Computed values

Calculations on a supported Ni cluster (3 atoms) on clean TiO<sub>2</sub>(110) in the rutile structure (lowest-energy isomer identified, without surface reaction) with rev-vdW-DF2 (remark: the same calculation in r2SCAN+rVV10 missed its lab check; depends on the slab's thickness) yield a binding energy per atom against isolated adatoms (positive if bound) of 0.36 eV, an energy to detach one atom as an isolated adatom of 0.79 eV and an energy per atom relative to the bulk metal of 1.76 eV. With rev-vdW-DF2//r2SCAN+rVV10, we obtain for GaMe3 adsorbed on AlN(0001), with three F for every four top Al atoms (non-dissociative adsorption, θ = 1.00 nm⁻²) (remark: not checked against measurements; the slab has an unscreened polarization field; at best metastable, as a reacted form is lower in r2SCAN+rVV10; a bond of the surface opens) an adsorption energy (negative if bound) of -1.83 eV.